Simulation summary

At the hybrid DFT (HSE06) level, Sc2PdCu (space group P4/mmm) shows an average DOS within approximately ±0.2 eV of the Fermi level of 0.587 states/eV per atom and a ⟨v_F⟩ of 5.884 10⁵ m/s.
At the DFT-PBEsol level, a (001) film of ScZr8 (approximately 9 Å thick) shows an average DOS within approximately ±0.2 eV of the Fermi level of 1.931 states/eV per atom.
At the MS1 level, a Br_{Te} center in Cd3SSeTe (space group Cc) (1 in every 6 substituted) (remark: doubtful: it includes the strain energy of another functional's geometry) shows a substitution energy E_sub of 0.42 eV.
According to DFT (r2SCAN), a Cs2WO2F4(010) slab (space group C2/m) (film thickness 12.3 Å) has a computed VBM–CBM gap of 2.71 eV.
At the DFT-PBEsol level, a Cu_{Pd} center in Pd3Se8 (space group R-3) (1 in every 9 substituted) shows a substitution energy E_sub of 0.71 eV.
According to DFT (r2SCAN), Y2CoNi4Ge3 (space group P-4m2) has a cell length a of 3.988 Å and a c of 9.729 Å.
According to hybrid DFT (HSE06), Ag3Zn4Al2 (space group C2/m) has an average DOS within approximately ±0.4 eV of the Fermi level of 0.238 states/eV per atom.
According to r2SCAN+SOC, a neutral B vacancy (site 1 of 3) in VW3Cr2B4 (space group C2) (30-atom cell, from the pure elements) (remark: doubtful: it includes the strain energy of another functional's geometry) has an E_f of 1.62 eV.